Relaxed structures from a DFT study of C on O's site next to Si on Ga's site in Ga2O3 (C2/m); on the Ga site with 4 O at a mean 1.84 Å and the O site with 3 Ga at a mean 1.87 Å

They can include metastable forms, forms that only their symmetry keeps from distorting, and reference structures, such as a clean host or a free molecule. Many lattices were held, and may come from another functional. Learned potentials proposed many of the starting structures, and made any amorphous part.

A supercell with the defect (1 C, 67 Ga, 101 O and 1 Si atoms, net moment 1 μB), relaxed in HSE06:
170
Lattice="-3.3507 -4.5598 -11.2842 -1.3888 -12.1593 5.641 -10.8679 6.0797 -5.6454" pbc="T T T"
Ga -13.545 1.511 -15.279
O -13.061 -4.561 -13.497
O -13.069 -1.527 -13.502
O -13.103 1.492 -13.508
Ga -10.212 -0.009 -12.961
Ga -10.181 -3.039 -12.948
O -9.19 -4.556 -12.657
O -9.207 -1.508 -12.655
Ga -13.393 -6.077 -12.332
Ga -13.414 -3.044 -12.34
Ga -13.43 -0.016 -12.343
O -11.521 -3.041 -11.652
O -11.529 -0.016 -11.655
O -11.514 -6.083 -11.645
O -5.393 -4.557 -11.649
O -13.549 -7.626 -10.887
O -7.445 -6.082 -10.925
O -13.577 -4.556 -10.934
O -7.449 -3.037 -10.916
O -13.58 -1.518 -10.928
Ga -11.669 1.494 -10.263
Ga -11.681 -10.659 -10.231
Ga -11.681 -7.582 -10.19
Ga -5.558 -6.082 -10.243
Ga -11.686 -4.557 -10.232
Ga -5.56 -3.037 -10.236
Ga -11.686 -1.529 -10.24
O -9.772 -7.607 -9.857
O -3.646 -6.091 -9.938
O -9.771 -4.565 -9.911
O -9.774 -1.526 -9.911
O -9.769 1.507 -9.946
Ga -8.761 -9.131 -9.607
Ga -8.771 -6.075 -9.607
Ga -8.786 -3.045 -9.612
Ga -8.782 -0.009 -9.623
O -12.034 -12.175 -9.092
O -5.886 -7.606 -9.096
O -12.058 -6.054 -9.084
O -5.882 -4.559 -9.085
O -12.033 -3.035 -9.081
O -5.892 -1.516 -9.08
O -12.027 -0.001 -9.088
O -11.966 3.05 -9.146
O -12.007 -9.171 -8.919
O -8.197 -9.186 -7.871
O -8.234 -6.043 -7.861
O -8.328 -0.001 -7.852
O -8.377 -12.147 -7.839
O -8.322 -3.037 -7.84
Ga -5.435 -13.678 -7.3
Ga -5.428 -10.647 -7.308
Si -11.556 -9.171 -7.311
Ga -5.466 -7.608 -7.311
Ga -11.543 -6.126 -7.292
Ga -5.451 -4.563 -7.304
Ga -11.565 -3.046 -7.306
Ga -5.436 -1.523 -7.304
Ga -11.567 -0.002 -7.314
Ga -11.565 3.043 -7.341
O -10.68 -10.572 -7.074
O -4.434 -12.168 -7.011
O -4.457 -9.117 -7.023
C -10.573 -7.726 -7.001
O -4.471 -6.091 -7.016
O -10.582 -4.554 -7.02
O -4.452 -3.046 -7.02
O -10.581 -1.519 -7.018
O -10.582 1.523 -7.042
O -10.577 4.563 -7.038
Ga -8.679 -13.675 -6.683
Ga -8.642 -10.627 -6.678
Ga -8.658 -7.611 -6.736
Ga -8.673 -4.565 -6.68
Ga -2.537 -3.055 -6.722
Ga -8.669 -1.522 -6.685
Ga -8.668 1.518 -6.701
O -12.819 -9.216 -6.197
O -6.782 -13.678 -6.011
O -6.748 -10.675 -5.998
O -6.802 -7.609 -6.008
O -12.931 -6.047 -5.985
O -6.766 -4.54 -5.988
O -6.773 -1.512 -6.005
O -6.774 1.519 -6.011
O -8.844 -12.158 -5.29
O -2.684 -4.543 -5.289
O -8.827 -3.027 -5.267
O -2.657 -1.561 -5.283
O -8.829 0.003 -5.284
O -8.833 3.037 -5.292
O -8.791 -9.219 -5.241
O -8.8 -6.019 -5.243
Ga -6.932 -12.16 -4.599
Ga -6.939 -9.132 -4.581
Ga -13.056 -7.538 -4.588
Ga -6.946 -6.067 -4.582
Ga -6.936 -3.041 -4.587
Ga -6.934 -0.007 -4.599
Ga -6.942 3.026 -4.608
O -5.036 -15.199 -4.276
O -5.019 -12.164 -4.27
O -5.028 -9.119 -4.273
O -11.143 -7.589 -4.302
O -5.028 -6.074 -4.275
O -11.163 -4.554 -4.253
O -5.018 -3.033 -4.272
O -11.151 -1.527 -4.267
O -5.015 -0.007 -4.273
O -11.153 1.512 -4.288
Ga -4.048 -13.683 -3.976
Ga -4.04 -10.639 -3.982
Ga -10.17 -9.129 -4.007
Ga -4.048 -7.598 -3.981
Ga -10.153 -6.064 -3.982
Ga -4.036 -4.556 -3.991
Ga -10.162 -3.043 -3.968
Ga -4.019 -1.523 -3.992
Ga -10.167 -0.005 -3.987
Ga -10.174 3.033 -3.993
O -7.254 -10.658 -3.422
O -7.277 -7.6 -3.435
O -7.266 -4.546 -3.404
O -7.275 -1.518 -3.433
O -7.276 1.514 -3.441
O -3.595 -13.683 -2.205
O -3.597 -10.632 -2.206
O -9.728 -9.121 -2.224
O -3.595 -7.595 -2.206
O -9.712 -6.074 -2.196
O -3.583 -4.556 -2.216
O -9.701 -3.049 -2.189
O -3.578 -1.518 -2.213
O -3.6 1.528 -2.2
Ga -6.809 -10.648 -1.652
Ga -6.824 -7.599 -1.663
Ga -6.825 -1.517 -1.659
Ga -6.828 -4.554 -1.627
O -5.827 -12.171 -1.357
O -5.84 -9.117 -1.366
O -5.843 -6.078 -1.358
O -11.963 -4.556 -1.361
O -5.84 -3.034 -1.344
Ga -3.916 -12.154 -1.055
Ga -10.053 -7.606 -1.061
Ga -3.928 -6.075 -1.05
Ga -3.923 -3.038 -1.053
Ga -3.93 0.001 -1.05
Ga -3.931 -9.115 -1.044
Ga -10.054 -4.56 -1.027
O -2.041 -9.109 -0.362
O -8.169 -7.602 -0.37
O -2.037 -6.08 -0.371
O -2.033 -3.041 -0.391
O -8.156 -4.559 -0.292
O -4.102 -10.626 0.369
O -4.095 -7.592 0.369
O -10.213 -6.072 0.38
O -4.091 -4.56 0.357
Ga -2.206 -10.623 1.046
Ga -2.196 -7.601 1.045
Ga -2.197 -4.566 1.038
O -6.424 -9.117 1.373
O -6.429 -6.075 1.383
Ga -5.435 -10.635 1.665
Ga -5.437 -7.597 1.66
O -2.554 -12.139 2.224
O -2.55 -9.112 2.213
O -2.52 -6.089 2.198
Ga -2.085 -12.151 3.993
